RPBE run on NiRu [P4/mmm] finished: density of states within about 0.2 eV of the Fermi level = 1.310 states/eV per atom, mean Fermi velocity = 3.883 10⁵ m/s
PBEsol run on rock-salt TiN [Fm-3m], (001) surface, 10.5 Å film finished: density of states within about 0.2 eV of the Fermi level = 0.412 states/eV per atom
PBE+D2 run on FeB-type TiSi(001), thickness t = 10.0 Å finished: density of states within about 0.2 eV of the Fermi level = 0.868 states/eV per atom
PBE run on L12 FeNi3(111) [Pm-3m], thickness t = 6.0 Å finished: density of states within about 0.2 eV of the Fermi level = 0.897 states/eV per atom, largest spin moment on one atom = 2.941 μB
r2SCAN run on Ta3CN2 [Amm2] finished: density of states within about 0.2 eV of the Fermi level = 0.209 states/eV per atom
PBEsol run on ordered Zr0.5Ti0.5Si2(001) [P2/c], thickness t = 6.4 Å finished: density of states within about 0.2 eV of the Fermi level = 0.466 states/eV per atom
LDA run on hcp Pb finished: density of states within about 0.2 eV of the Fermi level = 0.528 states/eV per atom
PBE+rVV10L run on ScTaGa2As2(110) [F222], thickness t = 4.4 Å finished: density of states within about 0.2 eV of the Fermi level = 0.449 states/eV per atom
LDA run on CaSn(010) [Cmcm], thickness t = 5.6 Å finished: density of states within about 0.2 eV of the Fermi level = 0.435 states/eV per atom
optB86b-vdW run on LiAg2 [P2/m] finished: density of states within about 0.2 eV of the Fermi level = 0.251 states/eV per atom
PBE run on WC-type NbN(11-20) [P-6m2], thickness t = 7.3 Å finished: density of states within about 0.2 eV of the Fermi level = 0.546 states/eV per atom
PBEsol run on Pt3Pd2 [C2/m] finished: density of states within about 0.2 eV of the Fermi level = 1.826 states/eV per atom
PBEsol run on AuPt, (110) slab, thickness ≈ 8 Å, Ti substituted for the outermost Au finished: density of states within about 0.2 eV of the Fermi level = 0.854 states/eV per atom
LDA run on CoNiB(010) [Ima2], thickness t = 9.9 Å finished: density of states within about 0.2 eV of the Fermi level = 1.017 states/eV per atom, spin polarisation near the Fermi level = -18.40 %, largest spin moment on one atom = 1.239 μB
LDA run on Y2BiO2(101) [I4/mmm], thickness t = 3.7 Å finished: density of states within about 0.2 eV of the Fermi level = 0.338 states/eV per atom
r²SCAN+D3(BJ)-ATM run on ThGe2 [Cmmm] finished: density of states within about 0.2 eV of the Fermi level = 0.332 states/eV per atom
PBE+rVV10L run on Ni2B [I4/mcm] finished: density of states within about 0.2 eV of the Fermi level = 0.628 states/eV per atom
PBEsol run on Cd3SSe2(10-10) [P-3m1], thickness t = 13.6 Å finished: density of states within about 0.2 eV of the Fermi level = 0.045 states/eV per atom
PBE+rVV10L run on Zr3Al, (111) slab, approximately 8 Å thick finished: density of states within about 0.2 eV of the Fermi level = 1.808 states/eV per atom
r2SCAN run on CSi3 [P3m1] finished: density of states within about 0.2 eV of the Fermi level = 0.148 states/eV per atom
PBEsol run on TiNbO4(100) [Cmmm], thickness t = 13.1 Å finished: density of states within about 0.2 eV of the Fermi level = 0.468 states/eV per atom
PBE run on La4BiSb [I4mm] finished: density of states within about 0.2 eV of the Fermi level = 1.405 states/eV per atom, shear modulus (Hill average) = 27.65 GPa, Young's modulus (Hill average) = 69.85 GPa, elastic constant C11 = 76.43 GPa, elastic constant C12 = 31.56 GPa, elastic constant C13 = 32.12 GPa
r2SCAN run on B33 ZrNi [Cmcm], (001) surface, 4.0 Å film finished: density of states within about 0.2 eV of the Fermi level = 0.986 states/eV per atom
PBE run on Ba3Al3SiGe2(10-10) [R32], thickness t = 6.6 Å finished: density of states within about 0.2 eV of the Fermi level = 0.396 states/eV per atom
PBEsol run on Ta2Nb2CN3(010) [C2/m], thickness t = 7.5 Å finished: density of states within about 0.2 eV of the Fermi level = 0.635 states/eV per atom
r2SCAN run on YCoC2(010) [Amm2], thickness t = 9.0 Å (remark: doubtful) finished: density of states within about 0.2 eV of the Fermi level = 0.310 states/eV per atom
LDA run on hexagonal close-packed Li(0001), thickness t = 10.2 Å finished: density of states within about 0.2 eV of the Fermi level = 0.529 states/eV per atom
PBE run on h-TiAl2(010), thickness t = 12.2 Å finished: density of states within about 0.2 eV of the Fermi level = 0.485 states/eV per atom
PBEsol run on Ti3NbCN3 [R3m] finished: density of states within about 0.2 eV of the Fermi level = 0.376 states/eV per atom
PBE run on CaF2-type CoSi2(111), thickness t = 15.3 Å finished: density of states within about 0.2 eV of the Fermi level = 0.470 states/eV per atom
LDA run on Pd2Ni3 [C2/m] finished: density of states within about 0.2 eV of the Fermi level = 1.607 states/eV per atom, spin polarisation near the Fermi level = -76.10 %, largest spin moment on one atom = 0.702 μB
PBE run on HfNi4As2, (001) slab, slab thickness of about 8 Å, indexed in the ordered cell, Ni atoms nearest the surface replaced with Fe finished: density of states within about 0.2 eV of the Fermi level = 1.012 states/eV per atom, spin polarisation near the Fermi level = -56.39 %, largest spin moment on one atom = 2.573 μB